First-principles data

When La2Ir4GeSb3 in P-4m2 is calculated with r2SCAN meta-GGA, the Sb 5p electron count per atom (filled states) is 3.2 and the antimony 5p band centre (filled states only, Fermi level at zero) is -4.44 eV.
When PaNp2O6 in Immm is calculated with r²SCAN+U, the Pa 6d electron count per atom (filled states) is 1.5, the protactinium 6d band centre (filled states only, Fermi level at zero) is -6.09 eV, the Pa 5f electron count per atom (filled states) is 1.5, the protactinium 5f band centre (filled states only, Fermi level at zero) is -4.45 eV, the Np 6d electron count per atom (filled states) is 1.3 and the neptunium 6d band centre (filled states only, Fermi level at zero) is -5.62 eV.
We ran r²SCAN+U on MoSb4O12 in I4/mmm and found that its Mo 4d electron count per atom (filled states) is 3.7, its barycentre of the filled part of the Mo 4d band referenced to the valence band edge Ev is -3.07 eV, its Sb 5s electron count per atom (filled states) is 0.7, its barycentre of the filled part of the Sb 5s band referenced to the valence band edge Ev is -8.31 eV, its Sb 5p electron count per atom (filled states) is 1.0 and its barycentre of the filled part of the Sb 5p band referenced to the valence band edge Ev is -4.99 eV.
When KBeSbSe3 in P2_1/m is calculated with r²SCAN+rVV10, the K 3p electron count per atom (filled states) is 6.0, the barycentre of the filled part of the K 3p band referenced to the valence band edge Ev is -13.75 eV, the Sb 5s electron count per atom (filled states) is 1.9, the barycentre of the filled part of the Sb 5s band referenced to the valence band edge Ev is -7.98 eV, the Sb 5p electron count per atom (filled states) is 2.4 and the Se 4p electron count per atom (filled states) is 4.6.
We ran r2SCAN meta-GGA on CaPbGeO5 in C2/c and found that its Ge 4p electron count per atom (filled states) is 1.0, its barycentre of the filled part of the Ge 4p band referenced to the valence band edge Ev is -3.45 eV, its O 2p electron count per atom (filled states) is 5.0 and its barycentre of the filled part of the O 2p band referenced to the valence band edge Ev is -1.84 eV.
When Sc3PTe2 in C2/m is calculated with r2SCAN meta-GGA, the Sc 3d electron count per atom (filled states) is 1.9, the scandium 3d band centre (filled states only, Fermi level at zero) is -2.80 eV, the P 3p electron count per atom (filled states) is 4.1, the phosphorus 3p band centre (filled states only, Fermi level at zero) is -3.62 eV, the Te 5s electron count per atom (filled states) is 1.7 and the tellurium 5s band centre (filled states only, Fermi level at zero) is -12.42 eV.
When SrSc2Pd9 in R-3m is calculated with r2SCAN meta-GGA, the Sc 3d electron count per atom (filled states) is 1.6, the scandium 3d band centre (filled states only, Fermi level at zero) is -2.51 eV, the Pd 4d electron count per atom (filled states) is 9.4 and the palladium 4d band centre (filled states only, Fermi level at zero) is -2.83 eV.
We ran r²SCAN+U+rVV10 on (NH4)2VF5 in Pnma and found that its N 2p electron count per atom (filled states) is 4.2, its barycentre of the filled part of the N 2p band referenced to the valence band edge Ev is -8.68 eV, its H 1s electron count per atom (filled states) is 0.4, its barycentre of the filled part of the H 1s band referenced to the valence band edge Ev is -8.73 eV, its V 3d electron count per atom (filled states) is 2.9 and its barycentre of the filled part of the V 3d band referenced to the valence band edge Ev is -2.26 eV.